{"compound": "4H polytype of SiC (P6₃mc) with tin substituted for 2.08% of its carbon atoms (1.0×10²¹ dopants per cm³)", "system": "neutral impurity under periodic boundary conditions, hexagonal-layer site surrounded by 4 Si, site-symmetry group 3m, cell held at the undoped r2SCAN lattice, without spin-orbit coupling", "method": "HSE06 on r2SCAN geometries", "remark": "not checked against measurements", "calculated band gap of the undoped host [eV]": 3.136}
{"compound": "the gas-phase reaction CoCp(CO)2 + C6H5OH → Co(OC6H5)(CO)2 + CpH", "system": "second reactant: a molecular model of a phenolic hydroxyl; surface modeled: an oxidised carbon mask, or a resist", "method": "transition-state theory with Eckart tunneling on PW6B95-D3(BJ)//ωB97X-D3(BJ)", "remark": "not checked against measurements; needs a change of spin, so may be far slower", "log10 of the rate constant in cm³ molecule⁻¹ s⁻¹ (100 °C, triplet path, high-pressure limit)": -28.4, "log10 of the rate constant in cm³ molecule⁻¹ s⁻¹ (200 °C, triplet path, high-pressure limit)": -25.5, "log10 of the rate constant in cm³ molecule⁻¹ s⁻¹ (300 °C, triplet path, high-pressure limit)": -23.6, "log10 of the rate constant in cm³ molecule⁻¹ s⁻¹ (400 °C, triplet path, high-pressure limit)": -22.2}
{"compound": "gas-phase dissociation Zr(NH2)(NMe2) → Zr(NMe2) + NH2", "method": "r2SCAN-D4//ωB97X-D3(BJ)", "remark": "not checked against measurements; a ground state's spin is unsure", "bond dissociation energy at 0 K [eV]": 4.31}
{"compound": "LiNi2P2", "space_group": "I4/mmm", "system": "r²SCAN geometry", "method": "DFT-HSE06", "ballistic conductance per area (across the (001) plane) [×10¹⁵ S/m²]": 0.606, "ballistic conductance per area (across the (100) plane) [×10¹⁵ S/m²]": 0.694, "ballistic conductance per area (across the (110) plane) [×10¹⁵ S/m²]": 0.676, "ballistic conductance per area (across the (101) plane) [×10¹⁵ S/m²]": 0.680, "ballistic conductance per area (across the (111) plane) [×10¹⁵ S/m²]": 0.670}
{"compound": "Sb incorporated on the Si sublattice where Si-terminated CoSi2(111) meets β-Si3N4(0001) in a coincidence lattice", "system": "substitutional solute on the Si sublattice at 2.3 Å from the interfacial plane, 0.49 nm² per solute, 4:1 supercell matching, rotation 0°, in-plane strain in Si3N4 of -1.2% and -1.2%", "method": "DFT-r2SCAN", "remark": "not checked against measurements; an idealized interface, with no sites tried inside the Si3N4", "segregation energy from a substitutional site in bulk CoSi2 (negative if bound) [eV]": 0.23}
{"compound": "single interstitial Ru atom in a-AlN", "system": "q = +3, midgap Fermi level, mean over the most stable site in each supercell", "method": "PBEsol on r2SCAN geometries", "remark": "not checked against measurements; a learned potential made the glass; charge or spin leaves the guest in some cells", "solution energy (against bulk Ru) [eV]": 5.07, "solution energy (against a free Ru atom) [eV]": -2.69}
{"compound": "gas-phase dissociative electron attachment e⁻ + Ir(EtCp)2 → Ir(EtCp) + EtCp⁻", "method": "ωB97M-V//ωB97X-D3(BJ)", "remark": "not checked against measurements", "thermochemical threshold energy at 0 K [eV]": 2.97}
{"compound": "cobalt (Co)", "space_group": "P63/mmc", "system": "unsupported (0001) film with a thickness of 1.19 nm, made, thickness 6 ML, temperature 300 K, current direction [1-100]", "method": "RPBE on rescaled PBEsol geometries", "remark": "not checked against measurements; a lower magnetic state may have been missed", "ballistic conductance per width (Fermi level shifted by -0.2 eV) [G₀/nm]": 16.1, "ballistic conductance per width (Fermi level shifted by -0.1 eV) [G₀/nm]": 15.5, "ballistic conductance per width (Fermi level shifted by +0.1 eV) [G₀/nm]": 18.6, "ballistic conductance per width (Fermi level shifted by +0.2 eV) [G₀/nm]": 19.1}
{"compound": "AlEt3 adsorbed on fluorinated monoclinic HfO2(001), with 7.6 bridging F per nm²", "system": "coverage 0.95 × 10¹⁴ cm⁻², molecular state", "method": "RPBE-D3//r2SCAN+rVV10", "remark": "not checked against measurements; one of several forms of this termination; counts from the monomer, though the vapour can be largely dimers; the surface is metastable, as it has a lower form", "adsorption energy (negative if bound) [eV]": -1.50}
{"compound": "B20 RhGe", "space_group": "P213", "system": "r2SCAN structure", "method": "DFT-r2SCAN", "product ρλ of resistivity and mean free path (constant mean free path) [×10⁻¹⁶ Ω m²]": 60.9}
{"compound": "amorphous In-Ga-Zn oxide (In:Ga:Zn = 1:1:2)", "system": "O atom (bonded to 1 In, 2 Ga and 1 Zn at 1.85 to 2.33 Å), defect-free, quenched sample 3", "method": "LAK on r2SCAN geometries", "remark": "such values missed their lab check; a learned potential made the glass", "quadrupole coupling C_Q of ¹⁷O [MHz]": 3.17}
{"compound": "cleavage of hydrogen from surface-bound CNH, with CN and H both staying adsorbed, on TaSi2(10-12) terminated by silicon", "method": "rev-vdW-DF2", "remark": "not checked against measurements; the surface itself rearranges", "reaction energy (each species adsorbed separately) [eV]": 0.28}